Computed values

oxygen vacancy (V_O) close to the interface between amorphous La2O3 and amorphous SiO2, a-SiO2 side of interface 1, d = 0.3 Å
functional: HISS
remark: one site in one model; the same calculation in HSE06 missed its lab check
thermodynamic transition level ε(+2/0) relative to the valence band maximum of amorphous La2O3: 2.94 eV

O vacancy decorated with 2 H atoms near the amorphous La2O3/amorphous HfO2 interface, a-HfO2 side of interface 1, d = 0.5 Å
functional: HISS
remark: one site in one model; a metastable level in HSE06; its depth differs with its charge; the same calculation in HSE06 missed its lab check
thermodynamic transition level ε(+1/0) relative to the valence band maximum of amorphous La2O3: 2.45 eV